First-principles data

AlH(CH3) adsorbed on Al/Rh-terminated RhAl(110) precovered with 5.9 Cl per nm², 1.01 nm² cell by RPBE//rev-vdW-DF2 (remark: the same calculation in rev-vdW-DF2 missed its lab check on clean surfaces) => formation energy relative to Al(s) and CH4(g) -0.79 eV
a shorted capacitor of polar (Pca21) ZrO2 (001) between W(110) electrodes, 8 cation planes thick, bcc W strained to fit the film, abrupt single-domain model, polarization counted from cubic fluorite, with 1 O added for each outermost cation at its top interface by PBEsol on r2SCAN+rVV10 geometries (remark: not checked against measurements) => difference in average electron barrier height of the two interfaces (polarization up minus down) -0.45 eV, energy per unit area for upward polarization relative to downward -0.05 J/m2
freestanding (001)-oriented ZrO2 thin film 12 cation layers thick, cut from the ferroelectric orthorhombic Pca2_1 phase, polar axis c, with 1 × (F⁻ added on the positive face and O replaced by F on the negative face) per 27 Å² cell by r2SCAN on r2SCAN+rVV10 geometries (remark: not checked against measurements; rough, as the bare film leaves this phase) => total-energy change from the pristine slab per charge pair introduced at the surfaces, with HF as reactant and H2O as product (negative = exothermic) -1.846 eV
stack of 5 MoSe2 monolayers arranged as AbA BcB AbA CaC AbA, sites lettered from the bottom, anions in capitals by rev-vdW-DF2 (remark: not checked against measurements) => valence band edge Ev relative to the vacuum above the top surface -5.209 eV, EC − E_vac,top -4.317 eV
cubic C (Fd-3m), B–B defect pair (B_{C}–B_{C}), charge -1, spin 1/2, about D3d symmetry, nucleus: C with 4 C at 1.54 Å, 4.25 Å from the atom with the most spin, mean of 6 alike by DD-PBE0 on HSE06 geometries => ¹³C isotropic hyperfine parameter a_iso 0.83 MHz, axial component b of the carbon-13 hyperfine tensor (A∥ = a + 2b) 0.41 MHz, site spin magnetisation (Voronoi-cell integration) 0.002 electrons
a-SiO2 (4.1 OH/nm²), C atom (in C2H5OSi; bonded to 2 H, O and C) of the adsorbed product of the step O-H* + (O)2Si(OEt)2* → (O)3Si(OEt)* + EtOH (earlier: Si(OEt)4 binds at O-H and loses OEt as EtOH, then the grafted group loses OEt as EtOH to another O-H), coverage 0.69 per nm² by HSE06 ΔSCF on r2SCAN+rVV10 geometries (remark: its lab check passed, but had no case like this; one small patch, and a learned potential made the glass; the surface is metastable, as it has a lower form; the product may have lower forms) => C 1s BE (vs. E_vac of the adsorbate-free surface, one-point calibration to experiment) 292.06 eV
silicon vacancy close to the Si(001)/Si2N2O interface, 3.5 Å into the Si from interface 1, at a site bonded to 4 Si by HSE (remark: one site in one model; a broken-symmetry spin state) => integrated spin density in charge state -1 1 μ_B, minimum Si–Si distance across the vacancy (q = -1) 3.49 Å, maximum Hirshfeld spin moment on a single atom (Si), charge state -1 -0.52 μ_B
beta-Si3N4, Ti–C defect pair (Ti_{Si}–C_{Si}), net spin 0 μB at charge 0 and 1 μB at charge -1, in a metastable form at charge 0 by HISS (remark: such barriers missed their lab check, and real ones can be far lower) => Marcus barrier for electron capture in charge state 0 2.24 eV, classical barrier for hole capture at charge state -1 (configuration-coordinate diagram) 2.14 eV, activation barrier for capture of a hole at charge -1, Marcus model 1.87 eV
gaseous Ta(NtBu), name: (tert-butylimido)tantalum by binary-encounter-Bethe (BEB) theory on G0W0 levels//ωB97X-D3(BJ) (remark: not checked against measurements) => kiz (Maxwellian, Te = 2 eV) 2.1e-15 m³/s, kiz (Maxwellian, Te = 3 eV) 1e-14 m³/s, kiz (Maxwellian, Te = 5 eV) 4.6e-14 m³/s, kiz (Maxwellian, Te = 10 eV) 1.8e-13 m³/s
Ga-Zn-O in the amorphous phase (Ga:Zn at. ratio 2:1), Zn atom (with a share of the trapped electrons; neighbours O at 1.95, 1.96 and 2.04 Å; nearest metal Ga at 2.33 Å; 3.9 Å from the defect) at interstitial H (charge -1; as a hydroxyl; nearest metals Zn at 2.3 Å, Ga at 2.4 Å, Zn at 2.9 Å, Ga at 2.9 Å and Ga at 3.1 Å) by LAK on r2SCAN geometries (remark: such values missed their lab check; a learned potential made the glass; metals trap two of the electrons; includes a lasting rearrangement of the glass) => nuclear quadrupole coupling constant C_Q of ⁶⁷Zn 21.1 MHz, electric-field-gradient (EFG) asymmetry η 0.19
bare β-Ga2O3(010), reacted B2H6 (split into B2H5 (on O) and H (on Ga)), coverage 0.73 per nm² by r2SCAN on r2SCAN+rVV10 geometries (remark: the surface is metastable, as it has a lower form; other products may be lower) => E_vac(with adsorbate) − E_vac(without adsorbate) -0.13 eV
bixbyite-phase In2O3(111) after hydroxylation, with 3.4 OH/nm² in bridging positions, O atom (in C2F3O2; bonded to C, and to In of the surface; one of 2 alike) of the adsorbed product of the step OH* + CF3COOH → O2CCF3* + H2O, coverage 0.56 per nm² by HSE06 ΔSCF on r2SCAN+rVV10 geometries (remark: its lab check passed, but had no case like this; the product may have lower forms) => O 1s BE (vs. E_vac of the adsorbate-free surface, one-point calibration to experiment) 536.68 eV, ΔBE(O 1s) vs. the substrate peak 2.85 eV
ZnO, S–Cu defect pair (S_{O}–Cu_{Zn}), charge +1, spin 1, about Cs symmetry, nucleus: O with 4 Zn at 1.95 to 1.98 Å, 5.39 Å from the atom with the most spin by r2SCAN on HSE06 geometries (remark: another electronic state than HSE06's; in a test radical the isotropic part was over 25% off the all-electron value) => ¹⁷O A_iso -2.95 MHz, ¹⁷O dipolar hyperfine coupling T (A∥ = a_iso + 2T) -1.76 MHz
N2 on Ru(0001) with 1.3 hfac nm⁻² preadsorbed, 1.59 nm² cell, hfac: hexafluoroacetylacetonate by rev-vdW-DF2 (remark: this method missed its lab check on clean surfaces) => chemisorption or physisorption energy (negative if bound) -0.79 eV
cubic AlOs (Pm-3m), Cu dissolved, rich limits set by the pure elements or spontaneous vacancies, ignoring other compounds by PBEsol on r2SCAN geometries (remark: the same calculation in r2SCAN missed its lab check; this route is in doubt) => equilibrium activation energy for diffusion by the Os vacancy mechanism, relative to its most stable site (Os-rich limit) 4.29 eV, equilibrium activation energy for diffusion by the Al vacancy mechanism, relative to its most stable site (Os-rich limit) 6.63 eV, equilibrium activation energy for diffusion by the Os vacancy mechanism, relative to its most stable site (Al-rich limit) 3.59 eV, equilibrium activation energy for diffusion by the Al vacancy mechanism, relative to its most stable site (Al-rich limit) 8.75 eV
B at a subsurface interstitial site of Rh(100), 1.7 B atoms/nm², most stable site up to 2.15 Å deep by rev-vdW-DF2 => lowest of the three B normal-mode frequencies in a rigid host 594 cm-1, vibrational wavenumber of B in the frozen host (intermediate mode of three) 622 cm-1, highest of the three vibrational frequencies of B (host atoms fixed) 623 cm-1